Simulation summary

Compound, Space group, Case, Theory, min. optical phonon freq. at Γ (imag. as negative) [cm⁻¹]
wurtzite magnesium telluride, No. 186, +1.5% equibiaxial strain in (0001), WC, 37.71